Calculated properties

Compound	Space group	System	Method	Magnetic moment [μB per atom]
Sn₂VTiO₈	Immm	-	DFT-LDA	0.08
CrSbF₆	R-3	shear strain of +4.5% between the [1-100] and [0001] directions	r2SCAN+rVV10	0.38